hydrogen-passivated Ge(100)-2×1 surface with a single H on every dimer atom, Ta atom (in C8H24N4Ta; bonded to 4 N, and to Ge of the surface) of the adsorbed product of the step Ge-H* + Ta(NMe2)5 → Ge-Ta(NMe2)4* + HNMe2, surface coverage 0.78 nm⁻² by r2SCAN+rVV10 (remark: the product may have lower forms) -> distance from Ta to its nearest bonded N neighbour 1.95 Å, Ta-N bond length (max) 2.02 Å, Ta–Ge bond length to the surface 2.90 Å, Δz above the uppermost heavy atom of the adsorbate-free surface 3.1 Å
α-cristobalite SiO2(101) slab with single (Q3) silanols at a coverage of 4.9 nm⁻², Ta atom (in C8H24N4O3Ta; bonded to 4 N and O, and to O of the surface) of the adsorbed product of the step O-Ta(NMe2)4* + O3 → O-Ta(NMe2)3(NMeCH2-OOOH)* (earlier: Ta(NMe2)5 binds at O-H and loses NMe2 as HNMe2), surface coverage 0.61 nm⁻² by r2SCAN+rVV10 (remark: the product may have lower forms) -> distance from Ta to its nearest bonded N neighbour 1.99 Å, Ta-N bond length (max) 2.17 Å, interatomic distance between bonded Ta and O atoms 2.45 Å, Ta–O bond length to the surface 1.99 Å, Δz above the uppermost heavy atom of the adsorbate-free surface 2.0 Å
clean, distorted cubic TaN(100) surface, surface Ta atom (bonded to 5 N, and to S of the adsorbate; 0.7 Å below the adsorbate-free surface's top heavy atom) beside intact adsorbed H2S, surface coverage 0.65 nm⁻² by r2SCAN+rVV10 (remark: the thin slab distorts; the surface is metastable, as it has a lower form; at best metastable, as a reacted form is lower) -> distance from Ta to its nearest bonded N neighbour 2.20 Å, Ta-N bond length (max) 2.27 Å, tantalum–sulfur bond distance to the adsorbate 2.63 Å